Simulation summary

| formula | symmetry | theory | result |
|---|---|---|---|
| orthorhombic ytterbium(II) bromide (YbBr₂) | Pnnm, no. 58 | first-order quasi-harmonic phonons in HSE06 (with r2SCAN's k-mesh correction) | absolute ratio of negative- to positive-Grüneisen mode contributions to thermal expansion at 300 K (HSE06) 8 % |
| Co2P2O7 | P21/c | r2SCAN+U | crystallographic density Dx 4.09 g/cm3; ΔE vs. competing phases -15 meV atom⁻¹ |